DFT results

Crystal, Symmetry, Theory, C13 [GPa], C33 [GPa], C44 [GPa], ν_VRH
KLiCdSe2, I-4m2, DFT (PBEsol), 11.83, 42.32, 4.34, 0.316